[r²SCAN] AlN, Ta on the Al site, +1 charge state with 1 unpaired e⁻: off-centre shift of tantalum relative to the lattice site = 0.19 Å